First-principles data

| Crystal | Symmetry | Functional | Remark | CBM effective mass [m_0] |
|---|---|---|---|---|
| Mg4ZnO5 | R-3m | AM05 | - | 0.36 |
| Al2BP2As | I-4m2 | r²SCAN | - | 0.34 |
| MgBeSi2As4 | I-4 | LDA | - | 0.42 |
| CaTlAlS4 | Cmcm | LDA | - | 0.23 |
| Cd3Al2Se6 | R3 | GGA-PBEsol | - | 0.15 |
| SrLa2S2F4 | I4/mmm | rMGGAC | - | 0.56 |
| CsNbO3 | P4mm | r²SCAN | doubtful | 0.53 |
| AgInGeTe2S2 | C2 | MS-B86bl | - | 0.19 |
| Ba2TiPbO6 | Amm2 | r²SCAN | doubtful: two programs disagree under PBEsol | 0.46 |
| SrBi2S4 | R-3m | rVV10 | - | 0.26 |
| Ca3AlGa2Si2TaO14 | C2 | BEEF-vdW | - | 0.81 |
| SrLa2ZnO5 | I4/mcm | GGA-PBEsol | - | 0.84 |
| Ca2HgI4 | R-3m | r²SCAN+rVV10 | - | 0.82 |
| HfTiSnO6 | P312 | r²SCAN | - | 0.92 |
| FrRbKNaOBr2 | Imm2 | rMS-RPBEl | - | 0.39 |
| NaLuBi2O6 | R3 | GGA-PBEsol | - | 0.54 |
| Zn6S2Te3Se | Cm | HSE | - | 0.16 |
| LiSrAs | P-6m2 | r²SCAN | - | 0.78 |
| MgCdZn2O4 | R3m | GGA-PBEsol | - | 0.15 |
| Ca6Se5 | C2/m | r²SCAN | doubtful | 0.58 |
| Li2MgCdAs2 | P-4m2 | TASK | - | 0.19 |
| CsYIn2Br6 | R3 | r²SCAN | - | 2.52 |
| Rb2CaMgSb2 | P-4m2 | r²SCAN | - | 0.19 |
| Mg4ZnCdS6 | C2/m | GGA-PBEsol | doubtful | 0.32 |